{"formula": "Hf9Ta2NbO3", "sg": "P-3m1", "case": "-1.5% axial strain in the [0001] direction", "xc": "PBEsol+DMFT", "theoretical band gap [eV]": 0.00}
{"formula": "Co3PtNi2", "sg": "P3m1", "xc": "DFT (LDA)", "theoretical band gap [eV]": 0.00}
{"formula": "Sc3Hf2NbIr6", "sg": "Cmmm", "xc": "r2SCAN+SOC", "theoretical band gap [eV]": 0.00}
{"formula": "XeF2", "sg": "I4/mmm", "xc": "r2SCAN+D4", "theoretical band gap [eV]": 3.21}